DFT results

Within DFT-r2SCAN, ZrTaSi2O7 in C2 (remark: doubtful: the cells may be in different spin or electronic states, so their differences needn't come from the stated change) is found to have a V/N of 11.9 Å^3/atom.
the magnesium niobium selenide Mg₂Nb₂Se₇ in C2/m, #12 was studied in SevenNet-0 (machine-learned potential), where its V/N equals 28.9 Å^3/atom.
Within rVV10, HfTi2S6 in P-31m (-1.5% biaxial strain in the (0001) plane) is found to have a V/N of 20.2 Å^3/atom.
the Nb-Ni-Ga compound NbNi₂Ga in Immm, #71 was studied in SevenNet-l3i5 (machine-learned potential), where its V/N equals 13.5 Å^3/atom.